DFT results

| compound | space group | theory | remark | m_e* [m_0] |
|---|---|---|---|---|
| InGa4P5 | I-4m2 | r²SCAN+SOC | - | 0.27 |
| BeSnPAs | I212121 | r2SCAN | - | 0.32 |
| La4Se3SCl4 | Pm | HSE06 | - | 0.58 |
| Al5P3As2 | I-4m2 | SOGGA | doubtful | 0.35 |
| Be3ZnCd2S4Se2 | P1 | HSE06 | - | 0.27 |
| MoWOF8 | Cm | vdW-DF-C09 | doubtful: the gap is so narrow that the bands may be inverted | 3.25 |
| MgZnGeSe3S | P1 | PBEsol | - | 0.19 |
| RbNaMg2As2 | P4mm | PBEsol+D3(BJ) | - | 0.13 |